Crystal, Space group, Case, Method, Result
Pb2Sn4S3Se3, P-3m1, -, r2SCAN+rVV10, formation energy -0.54 eV/atom
wurtzite-derived ZnTiN2, -, "(010) face, 16.2 Å thick film", DFT-r2SCAN, surface energy σ 1.80 J/m^2
La2NiAgZn, P2_1/m, -, DFT-PBEsol, atomic volume 22.5 Å3/atom
Sr2HfBiO6, P2_1/c, "(010) face, 11.9 Å thick film", DFT-HSE06, computed Eg 2.48 eV
LaAg4Si2, P2/m, -, DFT-PBEsol, atomic volume 18.5 Å3/atom
stannite Cu2CdGeSe4, I-42m, "point defect Sr_Cd, site fraction 1/4", DFT-PBEsol, computed energy of the lowest unoccupied state relative to the highest occupied state 0.000 eV
Ba3CrN3, P63/m, "O substituting for N, 1 in 12", DFT-r2SCAN, density of states within about 0.4 eV of the Fermi energy 0.132 states/eV per atom; electron spin polarization in an energy window around EF 0.96 %; net spin magnetization integrated over the cell 1 μ_B; largest atomic spin magnetic moment 0.787 μ_B
SmFeO3, Pnma, -, DFT-r2SCAN, density of states within about 0.4 eV of the Fermi energy 0.639 states/eV per atom; electron spin polarization in an energy window around EF 68.89 %; largest atomic spin magnetic moment 5.011 μ_B